First-principles data

| crystal | symmetry | case | functional | remark | result |
|---|---|---|---|---|---|
| AlN (0001) face with adsorbed fluorine (F/top-layer Al atomic ratio = 0.75) | - | surface Al atom (bonded to 3 N and F; 1.8 Å below the adsorbate-free surface's top heavy atom) beside intact adsorbed HF, adsorbed at a surface density of 1.00 × 10¹⁴ per cm² | r2SCAN+rVV10 | the slab has an unscreened polarization field; partly dissociated, with a bond stretched by over 18%; a bond of the surface opens | shortest Al-N bond distance 1.86 Å; distance from Al to its farthest bonded N neighbor 1.94 Å; aluminum–fluorine bond length 1.91 Å |
| all-amorphous HfO₂-on-Al₂O₃ stack | - | O atom (bonded to 2 Al at 1.78 to 1.79 Å and 1 Hf at 2.04 Å; 3.3 Å from the defect's centre; 1.0 Å into the amorphous Al2O3 from the interface) at interstitial H (charge +1; 0.6 Å into the amorphous HfO2 from the interface) in a stack | PBEsol ΔSCF on HSE06 geometries | atoms' shifts narrowly missed their lab check; one small model of the interface; includes a wider rearrangement of the stack | core-level shift (CLS) of O 1s from its mean binding energy inside the pristine (defect-free) amorphous Al₂O₃ 0.73 eV; O 1s ΔBE (initial-state part, ref. mean BE inside a-Al₂O₃ without the defect) 0.85 eV; O 1s CLS, screening part (ref. mean line inside defect-free a-Al₂O₃) -0.12 eV |
| gaseous TaO(OMe) | - | name: methoxooxotantalum | G0W0@ωB97X-D3(BJ)//ωB97X-D3(BJ) | not checked against measurements; spin-contaminated | binding energy of occupied level 1 counted down from the HOMO, degenerate levels counted once 7.4 eV; binding energy of occupied level 2 counted down from the HOMO, degenerate levels counted once 11.8 eV; binding energy of occupied level 3 counted down from the HOMO, degenerate levels counted once 12.1 eV; binding energy of occupied level 4 counted down from the HOMO, degenerate levels counted once 12.3 eV; binding energy of occupied level 5 counted down from the HOMO, degenerate levels counted once 12.7 eV; binding energy of occupied level 6 counted down from the HOMO, degenerate levels counted once 16.3 eV |
| H₂ on the Al-terminated (110) surface of Al₃Ta precovered with 10.0 C/nm² | - | cell cross-section 1.4 nm^2 | r2SCAN+rVV10//rev-vdW-DF2 | the same calculation in rev-vdW-DF2 missed its lab check on clean surfaces; the surface itself rearranges; the layer rearranges into a lower form than its reference; may include a further rebuilding of the surface | adsorption energy E_ads (negative = bound) -0.05 eV; change in adsorption energy relative to the clean surface (positive = weaker binding) 0.01 eV |
| hexagonal La2O3 | P-3m1 | F on O's site next to Si on La's site, charge +2, on the O site with 6 La at 2.73 Å, atom: F with 5 La at 2.55 to 2.87 Å and 6 O at 2.94 to 3.23 Å, part of the defect | r2SCAN ΔSCF | such values missed their lab check, which had only other elements | F 1s XPS chemical shift vs. F on the O site (q = +1) -0.27 eV; initial-state component of the F 1s XPS chemical shift, referenced to fluorine substituting for oxygen in the +1 charge state -0.31 eV; final-state component of the F 1s CLS (vs. F_O with q = +1) 0.04 eV |
| all-amorphous SiO₂-on-InGaZnO₄ stack | - | O atom (bonded to 1 H at 0.96 Å, 1 Zn at 2.11 Å and 2 In at 2.16 to 2.25 Å; bonded to the added H; 2.1 Å into the amorphous InGaZnO4 from the interface) at a Ga vacancy with added 3 H (charge 0; 3.0 Å into the amorphous InGaZnO4 from the interface) in a stack | HSE06 ΔSCF | atoms' shifts narrowly missed their lab check; one small model of the interface; includes a wider rearrangement of the stack; an unsure alignment; atoms move off their sites | core-level shift (CLS) of O 1s from its mean binding energy inside the pristine (defect-free) amorphous InGaZnO₄ 1.77 eV |
| monoclinic HfO₂ | - | S–Y defect pair (SO–YHf), minimum-energy configuration at every charge state | DD-r2SCAN | not checked against measurements | lowest principal value of the force dipole tensor at defect charge q = +3, Fermi level at the top of the valence band (positive when it dilates the crystal) 16.3 eV; median eigenvalue of Pij for q = +3 and EF = Ev (positive = lattice expansion) 21.8 eV; maximum principal elastic dipole, charge +3, EF − E_VBM = 0 (positive for expansion) 31.6 eV |
| zb-AlN supercell with Mg substituted at 18.8% of the cation positions and 6.25% of the N positions emptied to compensate | - | zero external stress, random alloy modelled by one Al₃₉Mg₉N₄₅ SQS | DFT (LDA) | not checked against measurements | relative energy with respect to the wurtzite phase 101.0 meV per formula unit |
| amorphous Ga₂O₃ (a-Ga₂O₃) | - | O atom (bonded to 3 Ga; 3.58 Å from the defect) at interstitial H (charge -1; as H on metal; nearest metals Ga at 1.6 Å, Ga at 2.0 Å, Ga at 3.1 Å, Ga at 3.6 Å and Ga at 3.6 Å) | DFT-r2SCAN | not checked against measurements; a learned potential made the glass; usually not the lowest form at this charge; without the cell's charged background, about 0.2 eV higher per unit of positive charge; with the core hole its sign may differ | O 1s XPS binding energy shift (initial-state approximation) referenced to the mean of all O sites in the defect-free film -0.13 eV; initial-state chemical shift of the O 1s XPS binding energy from the same atom's defect-free value 0.09 eV |
| amorphous oxide with a metal composition of In:Ga:Zn = 2:1:3 | - | O atom (bonded to 4 Zn; 3.12 Å from the defect) at an O vacancy (charge 0; the missing O was bonded to 1 In, 1 Ga and 2 Zn; nearest metals Zn at 1.6 Å, Zn at 1.6 Å, In at 2.0 Å, Ga at 2.3 Å and Zn at 3.3 Å) | HSE06 on r2SCAN geometries | such values missed their lab check; a learned potential made the glass | ¹⁷O quadrupole coupling constant (C_Q) -2.96 MHz |
| W₂C (tungsten carbide) | P3̄1m, No. 162 | vanadium at an interstitial site | DFT-r2SCAN | - | Bader charge on V 0.91 e; magnetic moment on the V atom 0 μ_B; trace of the relaxation volume tensor 12.2 Å^3; minimum V-C distance 2.17 Å; minimum V-W distance 2.30 Å |
| SiH₃Cl* → SiH₃* + Cl* on Ru/Si-terminated CsCl-type RuSi(110) with 12.3 F/nm² preadsorbed | - | cell cross-section 0.97 nm^2 | r2SCAN+rVV10//rev-vdW-DF2 | the same calculation in rev-vdW-DF2 missed its lab check on clean surfaces' barriers; the surface itself rearranges; the layer rearranges into a lower form than its reference; the layer has a lower arrangement that the search missed; the barrier may be far too high, as the path may not begin at the reactant's lowest pose; counts from the reactant's rearranged layer; the top may be too high, as its layer is in a higher form than the reactant's; may include a further rebuilding of the surface; only an estimate, as no saddle converged | reverse activation barrier from the separately adsorbed products 1.61 eV |
| the reaction Ru(acac)3(g) + 23/2 O3(g) → Ru(s) + 15 CO2(g) + 21/2 H2O(g) | - | acac: acetylacetonate | r2SCAN+rVV10//rev-vdW-DF2 | this method missed its lab check, putting depositions too far uphill | electronic energy change of the reaction, ΔE -90.51 eV; Gibbs free energy change at 200 °C for gaseous reactants and products each at 1 bar -98.89 eV; Gibbs free energy change at 300 °C for gaseous reactants and products each at 1 bar -100.70 eV; Gibbs free energy change at 400 °C for gaseous reactants and products each at 1 bar -102.48 eV |
| reaction Co(Me-amd)2* → Co(Me-amd)* + Me-amd* on Co/Si-terminated CoSi(100) precovered with 6.4 Cl per nm² | - | 1.56 nm² cell, Me-amd: N,N'-dimethylacetamidinate | RPBE//rev-vdW-DF2 | the barrier may be far too high, as the path may not begin at the reactant's lowest pose; no saddle, and the path may rise further; DFT didn't follow the whole path | E_max of the proposed path vs. gas-phase reactant 2.11 eV |
| amorphous Al2O3 on amorphous InGaZn4O7 | - | O atom (bonded to 2 Al at 1.84 to 1.85 Å and 1 In at 2.13 Å; 3.7 Å from the defect's centre; 1.6 Å into the amorphous Al2O3 from the interface) at an O vacancy with added 2 H (charge +4; 0.3 Å into the amorphous InGaZn4O7 from the interface) in a stack | PBEsol ΔSCF on HSE06 geometries | atoms' shifts narrowly missed their lab check; one small model of the interface; includes a wider rearrangement of the stack; an unsure alignment; atoms move off their sites; the passivant doesn't stay bonded at the defect | core-level shift (CLS) of O 1s from its mean binding energy inside the pristine (defect-free) amorphous Al₂O₃ 0.53 eV; O 1s ΔBE (initial-state part, ref. mean BE inside a-Al₂O₃ without the defect) 1.11 eV; O 1s CLS, screening part (ref. mean line inside defect-free a-Al₂O₃) -0.58 eV |
| gaseous SbCl2(OEt) | - | name: dichloro(ethoxo)antimony | binary-encounter-Bethe (BEB) theory on G0W0 levels//ωB97X-D3(BJ) | not checked against measurements | electron-impact ionisation rate coefficient for Maxwellian electrons at kT = 2 eV 3.6e-16 m³/s; electron-impact ionisation rate coefficient for Maxwellian electrons at kT = 3 eV 3.4e-15 m³/s; electron-impact ionisation rate coefficient for Maxwellian electrons at kT = 5 eV 2.4e-14 m³/s; electron-impact ionisation rate coefficient for Maxwellian electrons at kT = 10 eV 1.3e-13 m³/s |
| α-quartz GeO2 | P3121 | Hf on Ge's site next to Si on Ge's site, charge 0, atom: O with 1 Si at 1.61 Å and 1 Hf at 1.94 Å, 1.6 Å from the defect | r2SCAN ΔSCF | such values missed their lab check | O 1s core-level shift (CLS) referenced to the ideal bulk crystal -0.62 eV; initial-state component of the oxygen 1s XPS chemical shift, referenced to the defect-free host -0.89 eV; screening contribution to the O 1s binding-energy shift with respect to the pristine crystal 0.27 eV |
| symmetric Σ7 (321)[1̄11] tilt grain boundary in RuAl (CsCl structure) decorated with P on Al sites | - | 1.0 solute atoms/nm² | DFT-PBEsol | not checked against measurements | most-stable-site segregation energy, bulk RuAl same-site reference, negative when bound -0.54 eV |
| amorphous In-Ga-Zn oxide (In:Ga:Zn = 1:4:1) | - | Ga atom (bonded to 5 O; 2.44 Å from the defect) at an O vacancy holding one H (charge +1; as H on metal; the missing O was bonded to 2 Ga; nearest metals Ga at 1.8 Å, Ga at 2.4 Å, Zn at 2.7 Å, Ga at 2.9 Å and Zn at 3.0 Å) | DFT-r2SCAN | such values missed their lab check; a learned potential made the glass | ⁷¹Ga quadrupole coupling constant (C_Q) 29.4 MHz; EFG asymmetry parameter η 0.16 |
| wurtzite BeO | P6₃mc, No. 186 | Ba substitutional on Be (BaBe) | DFT-HSE06 | this charge state isn't settled | dNN(Ba–O) at q = -2 2.24 Å; Ba off-site displacement, q = -2 0.02 Å |
| protolytic elimination of CH₃CHCH₂ from Co(CH₂CHCH₂)(CO)₃ + H₂O₂ to form Co(OOH)(CO)₃ in the gas phase | - | - | r2SCAN-D4//ωB97X-D3(BJ) | the same calculation in ωB97M-V missed its lab check on activation energies | Δ‡H at 298 K (triplet PES, referenced to separated reactants) 137.0 kJ/mol |
| HF₂⁻ attack on a SiF₃-OSiH₃ cluster representing SiO₂ with Si–O bond rupture in aqueous medium | - | 6 additional explicit water molecules, 1 M etchant, associative mechanism | PBE0-D3(BJ)/SMD//B3LYP-D4 | this method missed its lab check | free energy of the Si–O bond-breaking transition state TS4 relative to the isolated reactants at 25 °C -10.5 kJ/mol; relative Gibbs energy of the post-reaction complex (25 °C, separated reactants as zero) -17.0 kJ/mol |
| TMS-silylated amorphous SiO₂ with 2.1 O-SiMe3 and 2.1 OH per nm² | - | C atom (in C2H4O; bonded to H, O and C, and to C of the surface) of reacted MeCHO (turned into C3H7O (with CH3 from the slab, on Si)), adsorbed at a surface density of 0.69 × 10¹⁴ per cm² | PBEsol ΔSCF on r2SCAN+rVV10 geometries | not checked against measurements; one small patch, and a learned potential made the glass; the surface is metastable, as it has a lower form; other products may be lower | core-level C 1s binding-energy shift (relative to C bonded to H, O and C in gaseous MeCHO) -2.72 eV |
| gas-phase oxidative addition Rh(C₂H₄)(acac) + PH₃ -> RhH(C₂H₄)(acac)(PH₂) (acac = acetylacetonate) | - | acac: acetylacetonate | ωB97X-D3(BJ) | - | Hirshfeld charge q_Rh in reactant 1 0.33 e; length of the reacting P–H bond in the second reactant 1.42 Å; P-H Mayer BO (reacting bond, reactant 2) 0.98; Hirshfeld charge at the P center of the second reactant 0.02 e |